Simulation summary

## GeTe (R3m, No. 160), polar rhombohedral structure, in biaxial tension in (11-20), equal strains in the plane, free along its normal
r2SCAN meta-GGA results
biaxial modulus (at small strain): 71 GPa

## NbN (Fm-3m, No. 225), biaxial tension, εxx = εyy, σzz = 0, z ⊥ (110)
r2SCAN meta-GGA results
remark: in r2SCAN the structure is unstable, or nearly so, even before it's strained
biaxial modulus (at small strain): 477 GPa